RhO(chd) adsorbed on Rh(211), chd: 1,3-cyclohexadiene / rev-vdW-DF2 / shortest bond from adsorbate Rh to surface Rh 2.59 Å / shortest bond from adsorbate C to surface Rh 2.14 Å / shortest bond from adsorbate O to surface Rh 1.88 Å / longest C-C bond length within the adsorbate 1.54 Å / Rh-C bond length within the adsorbate 2.14 Å / Rh-O bond length within the adsorbate 1.89 Å